At the r2SCAN meta-GGA level, Ti2In (No. 139) shows a volume of 18.6 Å³ per atom.
At the r²SCAN+U+rVV10 level, MnGa2I4Br4 (No. 12) shows a volume of 35.6 Å³ per atom.
At the r2SCAN meta-GGA level, CaIr2Sn2 (No. 129) shows a volume of 21.4 Å³ per atom.
At the r2SCAN meta-GGA level, Gd3WO6(BO3) (No. 173) shows a volume of 12.2 Å³ per atom.
At the r²SCAN+rVV10 level, MgGa2H2F6 (No. 164) shows a volume of 14.1 Å³ per atom.
According to r2SCAN meta-GGA, Ti3Rh2Pt (P4/mmm) has a volume of 15.0 Å³ per atom.
At the r2SCAN meta-GGA level, Cu3SeS2 (No. 63) shows a volume of 18.0 Å³ per atom.
According to r²SCAN+rVV10, Cd2Al2Se5 (No. 4) has a volume of 25.8 Å³ per atom.
According to r²SCAN+rVV10, C12H10Br2FeN2O6 (No. 14) has a volume of 10.6 Å³ per atom.
At the r²SCAN+rVV10 level, Sr8GeBi5 (No. 82) shows a volume of 36.3 Å³ per atom.
At the r2SCAN meta-GGA level, ZrTaGa2 (Pnma) shows a volume of 17.8 Å³ per atom.
According to r2SCAN meta-GGA, KCdSn (No. 44) has a volume of 30.9 Å³ per atom.
At the r2SCAN meta-GGA level, La3Pt3Si7 (Amm2) shows a volume of 19.1 Å³ per atom.
At the r2SCAN meta-GGA level, SrNiPdSb2 (P4/nmm) shows a volume of 22.2 Å³ per atom.
According to r2SCAN meta-GGA, Mg5Pd2Sn4 (No. 55) has a volume of 20.6 Å³ per atom.
At the r2SCAN meta-GGA level, ordered Cu2Te2.5Se0.5 (No. 59) shows a volume of 24.0 Å³ per atom.